{"compound": "SnHfSe2Te2", "space_group": "Pm, no. 6", "system": "two-dimensional (2D) nanosheet, 1 layer", "method": "PBE+D3(BJ)", "remark": "doubtful", "DOS near EF (about ±0.2 eV) [states/eV per atom]": 0.246}
{"compound": "TaTiGeSi3", "space_group": "C2, no. 5", "system": "(100) face, 6.4 Å film", "method": "RPBE", "DOS near EF (about ±0.2 eV) [states/eV per atom]": 0.542}
{"compound": "GeSi2C2Sn", "space_group": "Imm2, no. 44", "method": "DFT (PBEsol)", "DOS near EF (about ±0.2 eV) [states/eV per atom]": 0.257}
{"compound": "VHfN2", "space_group": "P-6m2, no. 187", "method": "DFT-LDA", "DOS near EF (about ±0.2 eV) [states/eV per atom]": 0.594, "average vF [10⁵ m/s]": 3.923}
{"compound": "TaHfN2", "space_group": "P-6m2, no. 187", "system": "(11-20) face, 9.1 Å film", "method": "DFT (PBE)", "DOS near EF (about ±0.2 eV) [states/eV per atom]": 0.479}
{"compound": "LuNi2B2C", "space_group": "I4/mmm", "system": "(100) surface, 3.5 Å film", "method": "DFT (PBEsol)", "DOS near EF (about ±0.2 eV) [states/eV per atom]": 0.552}
{"compound": "Al6Co", "space_group": "C2/m, no. 12", "system": "(100) face, 12.9 Å film", "method": "r2SCAN meta-GGA", "DOS near EF (about ±0.2 eV) [states/eV per atom]": 0.347}
{"compound": "Al2NiPt", "space_group": "P4/mmm, no. 123", "method": "DFT (PBEsol)", "DOS near EF (about ±0.2 eV) [states/eV per atom]": 0.381, "average vF [10⁵ m/s]": 7.584}